compound, space group, theory, optical dielectric constant, lowest zone-centre optical mode frequency [cm-1], top of the phonon spectrum at Γ with the LO–TO correction applied [cm-1]
metaboric acid, P21, r2SCAN, 2.72, 153, 3082